| formula | symmetry | case | method | remark | drop in κ_lat at room temperature [%] | defect-induced thermal resistivity at room temperature [m K/kW] |
|---|---|---|---|---|---|---|
| cubic BP | - | Cl at an interstitial site (Cl(i)), 1×10²⁰ cm⁻³ of defects in the +1 charge state, neglecting phonon-carrier scattering | r²SCAN + T-matrix and Boltzmann transport | this method missed its lab check on dopants that give free carriers | 60 | 3.1 |
| α-Ga2O3 | R-3c | interstitial Al, charge +3, no free-carrier scattering, 1e20 defects/cm³, averaged over directions | PBEsol (partly with r²SCAN force constants) + T-matrix and Boltzmann transport | the same calculation in r2SCAN missed its lab check on dopants that give free carriers; the defect's scattering is probably a little low | 26 | 23 |
| wurtzite AlN | - | Ta-on-Al substitution (Ta(Al)), q = +1, S = 1/2, no electron-phonon scattering, defect density 1e20 cm⁻³, orientational average | HSE06 (partly with r²SCAN force constants) + T-matrix and Boltzmann transport | the same calculation in r2SCAN missed its lab check on dopants that give free carriers; the defect's scattering is probably a little low; leaves out scattering by the defect's spin or reorientation; from a small supercell, whose images affect the defect strongly; the force constants are rough | 70 | 6.9 |
| wurtzite ZnO | P63mc | K on Zn's site, charge -1, no free-carrier scattering, 1e20 defects/cm³, averaged over directions | HSE06 (partly with r²SCAN force constants) + T-matrix and Boltzmann transport | the same calculation in r2SCAN missed its lab check on dopants that give free carriers; the defect's scattering is probably a little low | 36 | 10 |
| zinc-blende GaSb | - | N-on-Sb substitution (N(Sb)), neutral, defect concentration 1 × 10²⁰ cm⁻³ | r²SCAN + T-matrix and Boltzmann transport | this method missed its lab check | 37 | 16 |
| monoclinic HfO2 | P21/c | P at an interstitial site (P(i)), defect charge +3, conc. 1E20 cm-3, w/o free-carrier scattering, directional avg. | r²SCAN + T-matrix and Boltzmann transport | this method missed its lab check on dopants that give free carriers; the defect's scattering is probably a little low; the host's anharmonic force constants fit less well than usual | 25 | 26 |